{"formula": "CdZn4Se4Te", "sg": "R3m, no. 160", "case": "+0.8% isotropic strain within the (11-20) plane", "xc": "r2SCAN", "remark": "without LO-TO splitting", "ω_max(Γ) [cm⁻¹]": 230}
{"formula": "Cd2Hg2SeTe3", "sg": "R3m", "xc": "PET-OMAD-S (machine-learned potential)", "remark": "without LO-TO splitting", "ω_max(Γ) [cm⁻¹]": 178}
{"formula": "Zr2N2Se", "sg": "P63/mmc, no. 194", "case": "pressure: 8 GPa", "xc": "SevenNet-0 (machine-learned potential)", "remark": "without LO-TO splitting", "ω_max(Γ) [cm⁻¹]": 518}
{"formula": "SrBaCu2As2", "sg": "P-3m1, no. 164", "xc": "HSE06", "remark": "without LO-TO splitting", "ω_max(Γ) [cm⁻¹]": 183}